HgIn in R-3m, (0001)-plane biaxial strain: -2.4% | r²SCAN (remark: doubtful: the k-mesh, or the interpolation on it, may be too coarse) | out-of-plane strain normal to (0001): 1.882 %
ordered MoSe1.5Te0.5 in P3m1, (0001)-plane biaxial strain: -2.25% | PBE+D3(BJ) | out-of-plane strain normal to (0001): 0.975 %
Sn4S5Se3 in P3m1, +1.6% biaxial strain in the (0001) plane | PBE+D3(BJ) | out-of-plane strain normal to (0001): -1.397 %
PrRu3B2 in P6/mmm, (0001)-plane biaxial strain: -3% | GGA-PBEsol | out-of-plane strain normal to (0001): 2.563 %
ordered In0.5Ga0.5S0.5Se0.5 in P-6m2, (0001)-plane biaxial strain: -0.75% | PBE+D3(BJ) | out-of-plane strain normal to (0001): 0.520 %
2H-molybdenum(IV) telluride, (0001)-plane biaxial strain: +1.5% | rev-vdW-DF2 | out-of-plane strain normal to (0001): -0.781 %
CoNi2Cu2 in R3m, -1% biaxial strain in the (0001) plane | GGA-PBEsol | out-of-plane strain normal to (0001): 0.635 %
WSSe in P-6m2, -2.4% biaxial strain in the (0001) plane | PBE+D3(BJ) | out-of-plane strain normal to (0001): 0.877 %